Simulation summary

Task: estimate the r2SCAN+U result for Mn2F7 (C2) (remark: the magnetic order is undecided).
Answer: total magnetic moment per atom 0.11 Bohr magnetons per atom

Task: estimate the DFT-PBE result for TlSrI3 (R3c).
Answer: total magnetic moment per atom 0.00 Bohr magnetons per atom